| crystal | symmetry | case | theory | remark | result |
|---|---|---|---|---|---|
| Ti₄GeSb₇ | No. 6 | point defect V_{Sb}× (site 3 of 7), 24-atom cell | LDA | - | DOS within ~0.4 eV of EF 0.569 states/eV per atom |
| La₄BiAsSe₂ | No. 10 | - | MACE-MPA-0 (machine-learned potential) | - | arithmetic mean of the Voigt and Reuss shear moduli 32.93 GPa; modulus of elasticity (Hill average) 83.38 GPa; Poisson's ratio (Voigt–Reuss–Hill average) 0.266 |
| HfPd₂Ag | No. 123 | point defect Hᵢ×, 32-atom cell | vdW-DF3-opt2 | - | DOS within ~0.4 eV of EF 0.370 states/eV per atom |
| Sr2CuP2O8 | C2/m | neutral P vacancy, 26-atom cell, from the pure elements | SevenNet-0+D3(BJ) (machine-learned potential) | not the ground state | E_form 11.94 eV |
| Pt2Pd8Sn | P-1 | neutral Pd vacancy (site 1 of 4), 33-atom cell | HSE03 | - | DOS within ~0.4 eV of EF 0.839 states/eV per atom |
| chalcopyrite MgSiP₂ | No. 122 | point defect Au_{Mg}, 1 in 16 | PBEsol | doubtful: the moment doesn't fit the electron count, so bands are partly filled on this k-mesh | total spin moment per cell 0.753 μB; largest on-site spin moment 0.115 μB |
| Ca5Pd4Ag | P4/mmm | - | r2SCAN+D3(BJ)-ATM | doubtful: it includes the strain energy of another functional's geometry | ΔHf -0.60 eV per atom |
| Zr₆MoRh | No. 139 | (100) slab, 11.6 Å film | HSE06 | - | work function Φ 3.97 eV |
| Cd2Hg2SSe3 | Pm | neutral Se vacancy (site 3 of 3), 32-atom cell | r2SCAN0 | - | theoretical largest Eg near the Fermi energy 1.960 eV; theoretical HOMO-LUMO energy gap ΔEHL 1.960 eV |
| Au₅Ag₇ | No. 25 | point defect Auᵢ×, 36-atom cell | r2SCAN+SOC | doubtful | DOS within ~0.4 eV of EF 0.249 states/eV per atom |
| ZrFeH | No. 51 | - | PBEsol | - | DOS within ~0.4 eV of EF 0.551 states/eV per atom; degree of spin polarisation around EF 17.20 %; arithmetic mean of the Voigt and Reuss shear moduli 60.94 GPa; modulus of elasticity (Hill average) 162.2 GPa; largest on-site spin moment 1.043 μB; Poisson's ratio (Voigt–Reuss–Hill average) 0.331 |
| ordered Cd₀.₈₇₅Hg₀.₁₂₅S₀.₂₅Se₀.₇₅ | No. 156 | point defect V_{Cd}× (site 2 of 3), 32-atom cell, from the pure elements | r2SCAN | - | E_form 3.89 eV |
| stannite Cu₂CdSiTe₄ | - | point defect Sc_{Cd}, 1 in 4 | PBEsol | doubtful | substitution energy E_sub -0.68 eV |
| RhCo₅Ni₂ | No. 59 | (100) slab, 8.1 Å film | PBEsol | - | surface energy σ 2.46 J/m^2 |
| CaV₂O₆ | No. 15 | point defect W_{V}, 1 in 8 | MS0 | - | total spin moment per cell 1.001 μB; largest on-site spin moment 0.916 μB |
| ordered PtS₁.₅Se₀.₅ | No. 12 | free-standing 2D crystal, 2 layers | rev-vdW-DF2 | - | ionization energy 5.88 eV |
| BiInSb₂Se₆ | No. 8 | free-standing 2D crystal, 2 layers | r2SCAN+D3(BJ) | doubtful | electron affinity 4.60 eV |
| KRb3AuBr2Cl | Pm | - | r2SCAN | - | bulk elastic modulus 14 GPa |
| RbO₃ | No. 14 | (001) slab, 11.2 Å film | HSE06 | - | theoretical Eg 1.32 eV |
| Y₃Si₂ | No. 127 | - | r2SCAN | - | ΔHf -0.80 eV per atom |
| TiWB2 | Pmc21 | - | r2SCAN | - | DOS within ~0.2 eV of EF 0.176 states/eV per atom |
| V₄CoNi₄ | No. 139 | - | PBEsol | - | DOS within ~0.4 eV of EF 1.262 states/eV per atom; energy of mixing ΔE_mix (reference states: V₄Co₅ and V₄Ni₅, both in space group I4/mmm) 20.67 meV/atom |
| Hf₃Ge₂ | No. 127 | - | MS-B86bl | - | DOS within ~0.4 eV of EF 0.659 states/eV per atom |
| Cd₆S₅Se | No. 21 | point defect V_{Cd}× (next to 4 S), 24-atom cell, from the pure elements | r2SCAN+D3(BJ)-ATM | - | E_form 4.53 eV |